Formula, Symmetry, Case, Theory, Remark, Result, measured
orthorhombic Li2Ta2P3Cl3, Amm2, -, DFT-PBEsol, -, E_form -0.65 eV atom⁻¹, -
TlGaTeSe, P4/mbm, -, DFT-PBE, doubtful: it includes the strain energy of another functional's geometry, E − E(Ima2 ordering) -4.674 meV/atom, -
rhombohedral GeSi4, R3m, -, DFT-PBEsol, -, electron effective mass 0.27 m0, -
cubic GeSn, Fm-3m, -, GFN1-xTB (tight binding), -, aggregate compressional wave velocity V_P 4.083 km s⁻¹; S-wave velocity of the polycrystalline material 1.762 km s⁻¹; θ_D from the mean sound velocity 215.3 K, -
rhombohedral BaCdF4, R-3m, -, DFT-PBEsol, doubtful, directionally averaged hole effective mass (harmonic mean) 4.758 m0, -
NaCl-type MnTe, -, -, DFT-PBE, not the ground state, C12 15.25 GPa; C44 22.29 GPa; maximum site-projected spin moment 4.094 μB; Poisson's ratio (Hill) 0.228; aggregate compressional wave velocity V_P 3.573 km s⁻¹; S-wave velocity of the polycrystalline material 2.122 km s⁻¹, "MnTe (NiAs type, P63/mmc): ordered moment 5 μB (for Mn); MnTe (hexagonal, P63/mmc): longitudinal speed of sound 3.32 km/s (306 K, in 40 kOe magnetic field), transverse speed of sound 1.73 km/s (321 K, in 40 kOe magnetic field)"
trigonal MgCdZn2S4, P3m1, uniaxially strained by +0.75% along [11-20], SevenNet-l3i5 (machine-learned potential), -, ΔE vs. the undeformed cell 0.234 meV/atom; tension-positive uniaxial stress 0.445 GPa, -
tetragonal YInN2, P4/mmm, uniaxially strained by +1% along [110], DFT-PBE, doubtful, D(E) averaged from about 0.2 eV below to about 0.2 eV above E_F 0.033 states/eV per atom, -
NaLiIn2Se4, C2221, -, PET-OMat-S (machine-learned potential), -, Voigt–Reuss–Hill shear modulus 7.69 GPa; aggregate Young's modulus Y (VRH) 20.91 GPa; Poisson's ratio (Hill) 0.359; aggregate compressional wave velocity V_P 3.005 km s⁻¹; S-wave velocity of the polycrystalline material 1.408 km s⁻¹; θ_D from the mean sound velocity 150.5 K, -
Al3NPAs, P3m1, on the lattice of Ga3NPAs, revTPSS, -, calculated energy band gap 0.00 eV, -
tetragonal Nd2HgSiO6, P4/mmm, -, MACE-MPA-0 (machine-learned potential), without LO-TO splitting, highest Γ-point phonon frequency 982 cm^-1, -
YAgSTe, Pmm2, +1% biaxial strain in the (001) plane, DFT (r2SCAN), -, average volume per atom 26.2 Å³ per atom, -